trigonal selenium (space group P3_221)
functional: HSE06+D3(BJ)
computed bandgap energy: 1.95 eV
lab value: Se (trigonal): band gap = 1.85 eV (at low temperature)

trigonal Hf4S5Te3 (space group P3m1)
functional: rVV10
compression modulus: 34 GPa

trigonal ZnNbF6 (space group P312), +2.4% biaxial strain in the (0001) plane, other dimensions held
functional: GGA-PBEsol
softest optical mode frequency at q = 0 (negative if unstable): 105.2 1/cm

hexagonal NbV2B6 (space group P6/mmm)
functional: GGA-PBEsol
cell volume per atom: 8.2 Å³ per atom

hexagonal TaIrNi (space group P6_3/mmc)
functional: GGA-PBEsol
in-plane ρ0 × λ (⊥ c): 39.57 10⁻¹⁶ Ω m²
ρ0λ along c: 18.08 10⁻¹⁶ Ω m²
VRH Poisson's ratio: 0.334
polycrystalline longitudinal sound velocity: 5.033 km s⁻¹
transverse wave speed cT in a polycrystalline solid: 2.513 km s⁻¹
Debye temperature derived from elastic moduli: 349.9 K

monoclinic Sn3S2BrCl (space group Cm), on the lattice of Pb3S2BrCl
functional: PET-OMat-S (machine-learned potential)
remark: without LO-TO splitting
highest Γ-point phonon frequency: 245 1/cm

Ba3SrHf4O12 (space group Amm2)
functional: r²SCAN
remark: without LO-TO splitting
highest Γ-point phonon frequency: 820 1/cm

rhombohedral Ga4Al3P7 (space group R3m)
functional: GGA-PBEsol
transverse wave speed cT in a polycrystalline solid: 3.836 km s⁻¹
Debye temperature derived from elastic moduli: 465.5 K

trigonal NaLi2LaSb2 (space group P-3m1)
functional: HSE
computed bandgap energy: 0.58 eV

hexagonal Ti4GaC2S (space group P-6m2)
functional: GGA-PBEsol
resistivity ρ at 300 K: 18.9 μΩ·cm

orthorhombic SrCaCdAsSb (space group Cmc2_1)
functional: r²SCAN
formation energy: -1.09 eV/atom

orthorhombic Ta3MoSi2 (space group Cmmm)
functional: r²SCAN
cell volume per atom: 15.8 Å³ per atom